Crystal & Symmetry & Method & Result \\
\hline
V$_{7}$Mo & I4/mmm & PET-OMat-S (machine-learned potential) & elastic constant C44 5.03 GPa; Poisson's ratio (Hill average) 0.453; longitudinal speed of sound in a polycrystal 5.393 km/s; transverse speed of sound in a polycrystal 1.585 km/s; elastic Debye temperature 224.7 K \\
Sc2InTe & R3m & r2SCAN meta-GGA & resistivity times mean free path, ρλ (along c) 30.88 10⁻¹⁶ Ω m² \\